DFT results

Task: estimate the rVV10 result for PtS6Sn2 (P-3m1, #164).
Answer: mean electron effective mass 0.42 m_e

In the lab, unstrained CaF2 (Fm-3m) shows a band gap of 12.1 eV (bulk).
Task: estimate the HSE06 hybrid DFT result for CaF2 (Fm-3m) (-0.75% uniaxial strain along [111]).
Answer: computed band gap 9.4 eV

Task: estimate the HSEsol result for BaCu2Mg (C2/m, #12).
Answer: density of states within about 0.4 eV of the Fermi level 0.443 states/eV per atom

Task: estimate the GGA-PBEsol result for SbYZr (I4/mmm, #139).
Answer: density of states within about 0.4 eV of the Fermi level 0.884 states/eV per atom